{"formula": "the reaction CuI* → Cu* + I* on Al-terminated θ-CuAl2(001) precovered with 6.8 CH3 per nm²", "case": "1.46 nm² cell", "xc": "RPBE//rev-vdW-DF2", "remark": "the surface itself rearranges; the layer rearranges into a higher form than its reference, and a lower one may exist; an adsorbed atom has sunk below the surface; no saddle, as the path falls straight to the products", "maximum of the proposed path's energy profile (separately adsorbed products set to zero) [eV]": 0.22}
{"formula": "otherwise clean InP(110) surface", "case": "reaction H* + H* → H2(g) (recombinative desorption) at two top atoms that face each other across a trough (In-H and P-H), 1.47 nm² slab cell", "xc": "transition-state theory on r²SCAN+rVV10", "remark": "this method missed its lab check on barriers", "log₁₀ of the first-order rate constant for barrier crossing at 400 °C, in s⁻¹": 8.0, "log₁₀ of the first-order rate constant for barrier crossing at 550 °C, in s⁻¹": 8.9, "log₁₀ of the first-order rate constant for barrier crossing at 700 °C, in s⁻¹": 9.5}
{"formula": "initially bare tetragonal SrTiO3(001), TiO2-ended, after adsorbing 0.8 HF per nm²", "case": "1.21 nm² cell", "xc": "HSE06//r²SCAN+rVV10", "HOMO level of the slab's upper half relative to vacuum [eV]": -6.84, "conduction band edge of the slab's upper half on the absolute (vacuum) scale [eV]": -3.74}
{"formula": "ruthenium monoaluminide (RuAl)", "sg": "Pm-3m", "case": "cleavage through a sheet of Al on Ru sites in the (110) plane, 1.99 Al per nm² or 1 per 4 primitive cells of the plane, neutral cell, cut between atomic planes 2.11 Å apart, with Ru and Al outermost on both sides, with Al in the crystal before cleaving", "xc": "r²SCAN", "remark": "r2SCAN probably overstates the clean faces' magnetism", "Bader charge on Al [e]": 0.88, "minimum Al-Al distance [Å]": 2.735, "out-of-plane expansion at the sheet [Å]": 0.04}
{"formula": "diamond (carbon)", "case": "zirconium on a lattice site, charge -1, spin 1/2, about D2d symmetry, nucleus: Zr with 12 C at 1.93 to 2.60 Å, part of the defect and with the most spin", "xc": "r²SCAN on HSE06 geometries", "remark": "hardly checked against measurements for such a metal; much of the isotropic part may be the PAW potential's error; the isotropic part is numerically unsure by about 3 MHz; the orbital term is left out, and may be large; the isotropic part lacks core polarization; in a test radical the isotropic part was over 25% off the all-electron value", "isotropic component of the ⁹¹Zr hyperfine tensor [MHz]": -0.27}
{"formula": "amorphous oxide of In and Ga in the atomic ratio 3:1", "case": "O atom (bonded to 3 In and 1 Ga at 2.03 to 2.21 Å), defect-free, melt-quenched sample 8", "xc": "LAK on r²SCAN geometries", "remark": "such values missed their lab check; a learned potential made the glass", "electric quadrupole coupling constant C_Q of the O-17 nucleus [MHz]": 2.24}
{"formula": "vitreous Nb2O5", "case": "reaction Nb-O + HF → Nb-F + H-O of one molecule with one Nb-O bond, for cleavage of one 3.99 Å bond selected for a low transition-state energy, where the attacked Nb has 6 O neighbors and the departing O has 2 Nb neighbors, with angles of 55° and 167° to the bond at that O", "xc": "r²SCAN+rVV10", "remark": "a learned potential made the glass; other bonds change too; the molecule falls apart with no barrier; the attacked bond doesn't fully break; counted from a lower form of the glass", "reaction-energy zero-point correction ΔZPE (free gas and pristine glass as reference) [eV]": 0.09}
{"formula": "zirconium disilicide (ZrSi2)", "sg": "Cmcm", "case": "vacancy-assisted nickel migration, on Zr's site, paired with a Zr vacancy, axes c < a < b, rich limits from the pure elements or spontaneous vacancy formation, competing phases ignored", "xc": "optB86b-vdW on r²SCAN geometries", "remark": "the same calculation in r2SCAN missed its lab check; diffusion in real samples may be far faster", "Q with thermal equilibrium vacancies (Zr-rich limit) [eV]": 6.72, "Q with thermal equilibrium vacancies (Si-rich limit) [eV]": 4.71}